Compound  Symmetry  Case  Method  Remark  Formation energy E_f [eV]
CdZn3S3Se  Pmm2  neutral Zn vacancy (site 3 of 3), 32-atom cell, from the pure elements  r2SCAN+D3(BJ)-ATM  -  4.50
Y4Rh3Pd  P4/mmm  neutral V_Rh center (site 1 of 3), relative to the pure elements, supercell of 32 atoms  optB88-vdW  doubtful: it includes the strain energy of another functional's geometry  1.74